Simulation summary

[r²SCAN+SOC] Zr2TaSnSe8, neutral Se vacancy (site 4 of 8) in a sheet, 36-atom cell: vacuum work function = 5.21 eV
[r²SCAN+D3(BJ)-ATM] Zr4TiZn5 (space group P4/mmm), (110) surface, 9.2 Å film: vacuum work function = 4.04 eV
[HISS] LaPt2Zn2 (space group I4/mmm), (100) surface, 4.0 Å film: vacuum work function = 3.74 eV
[r²SCAN+SOC] AlAgYLa (space group P4mm, #99), (110) face, 7.6 Å film: vacuum work function = 3.16 eV
[r²SCAN+rVV10] MoWS3Se, arsenic at the sulfur position (As_S) (site 2 of 3) in a sheet, 8.33% As (remark: doubtful): vacuum work function = 5.66 eV
[HSE] Mo6W3V2Nb (space group Cmmm, #65), (010) face, 14.0 Å film: vacuum work function = 4.23 eV
[r²SCAN] Rh4CoAl5 (space group P4/mmm), (101) surface, 11.6 Å film: vacuum work function = 3.88 eV
[GGA-PBEsol] L12 SnPt3 (space group Pm-3m, #221), (311) face, 3.6 Å film: vacuum work function = 4.96 eV
[HSE] Pd2Nb (space group I4/mmm, #139), (100) face, 10.0 Å film: vacuum work function = 4.30 eV
[PBEsol+SOC] Sn3Ni2RhLa3, (10-10) slab, about 13 Å thick (on the ordered crystal's own axes): vacuum work function = 2.79 eV
[vdW-DF2] IrO3 (space group R-3c), (11-20) surface, 12.0 Å film: vacuum work function = 6.73 eV
[r²SCAN] Fe3B4 (space group Immm, #71), (010) face, 7.4 Å film (remark: doubtful): vacuum work function = 5.26 eV
[r²SCAN+SOC] NbFe2In (space group Fm-3m), (110) surface, 4.3 Å film: vacuum work function = 4.42 eV
[r²SCAN] GaLa3O (space group C2/m, #12), (010) face, 8.7 Å film: vacuum work function = 2.61 eV
[r²SCAN] CuZn2Al (space group Pmmn), (100) surface, 6.4 Å film (remark: doubtful): vacuum work function = 4.57 eV
[HSE] RbO2F2 (space group C2/m, #12), (100) face, 6.7 Å film: vacuum work function = 6.73 eV
[r²SCAN+D3(BJ)] Sr2Cu3O5 (space group Cmmm), (100) surface, 3.9 Å film: vacuum work function = 4.26 eV
[HSE] ZrPd4Zn5 (space group P4/mmm), (110) surface, 8.7 Å film: vacuum work function = 4.38 eV
[HSE] Cd3Gd (space group P63/mmc, #194), (0001) face, 4.9 Å film: vacuum work function = 3.71 eV
[vdW-DF] AlCuCoIr (space group F-43m, #216), (110) face, 4.1 Å film: vacuum work function = 4.57 eV
[HSE] Au4Al (space group P213), (001) surface, 13.8 Å film: vacuum work function = 4.82 eV
[GGA-PBEsol] Zn5Ag4Hf (space group P4/mmm, #123), (110) face, 8.7 Å film: vacuum work function = 4.46 eV
[GGA-PBEsol] AlY3 (space group Pm-3m, #221), (111) face, 5.4 Å film: vacuum work function = 3.48 eV
[HISS] AlAgZr, (100) slab, about 11 Å thick, with Pd for the outermost Ag: vacuum work function = 3.77 eV
[MS-B86bl] Y3PSe2, (10-10) slab, about 14 Å thick ({211} on the underlying cubic axes), with In for the outermost Y: vacuum work function = 3.97 eV
[GGA-PBEsol] Zn2Pd2Ca (space group I4/mmm, #139), (100) face, 4.1 Å film: vacuum work function = 3.93 eV
[BLYP] Ni2RhRu (space group I-4m2, #119), (100) face, 3.6 Å film: vacuum work function = 4.36 eV
[HSE03] TcCs2Br6, (110) slab, about 11 Å thick (on the ordered crystal's own axes), with I for the outermost Br (remark: doubtful: the cells may be in different spin or electronic states, so their differences needn't come from the stated change): vacuum work function = 5.59 eV
[HSE] Pd6Au2Ag (space group C2/m), (001) surface, 7.9 Å film: vacuum work function = 4.78 eV
[r²SCAN] Ni3PtSc4 (space group R-3m, #166), (11-20) face, 4.5 Å film: vacuum work function = 3.31 eV
[GGA-PBEsol] MoWGe4 (space group P4/mmm, #123), (110) face, 11.7 Å film: vacuum work function = 4.41 eV
[r²SCAN+SOC] Nb5Ti (space group Cmmm, #65), (100) face, 9.2 Å film: vacuum work function = 4.59 eV